First-principles data

DD-PBE0 on HSE06 geometries run on HZO (Pc, monoclinic), strontium replacing hafnium complexed with an oxygen monovacancy, polar orthorhombic phase, Hf and Zr in alternate (001) planes, charge +1, spin 1/2, on the O site with 2 Hf and 1 Zr at a mean 2.11 Å, about C1 symmetry, nucleus: Zr with 7 O at 2.06 to 2.29 Å, 2.09 Å from the atom with the most spin (remark: this charge is never the stable one; the isotropic part is numerically unsure by about 3 MHz; the isotropic part lacks core polarization) finished: isotropic ⁹¹Zr hyperfine coupling a = 12.1 MHz
r2SCAN on HSE06 geometries run on m-zirconia, chlorine replacing oxygen complexed with magnesium replacing zirconium, charge -2, spin 1/2, on the O site with 3 Zr at a mean 2.09 Å, about C1 symmetry, nucleus: Zr with 7 O at 2.07 to 2.27 Å, 3.18 Å from the atom with the most spin (remark: hardly checked against measurements for such a metal; much of the isotropic part may be the PAW potential's error; the isotropic part is numerically unsure by about 3 MHz; the orbital term is left out, and may be large; the isotropic part lacks core polarization; in a test radical the isotropic part was over 25% off the all-electron value) finished: isotropic ⁹¹Zr hyperfine coupling a = 28.4 MHz
PBEsol on HSE06 geometries run on zirconium silicate (I4_1/amd, tetragonal), fluorine replacing oxygen complexed with the hydrogen interstitial, charge +1, spin 1/2, about C1 symmetry, nucleus: Zr with 7 O at 2.12 to 2.49 Å and 1 F at 2.35 Å, with the most spin (remark: hardly checked against measurements for such a metal; this charge is never the stable one; much of the isotropic part may be the PAW potential's error; the isotropic part is numerically unsure by about 3 MHz; the orbital term is left out, and may be large; the isotropic part lacks core polarization) finished: isotropic ⁹¹Zr hyperfine coupling a = 98.0 MHz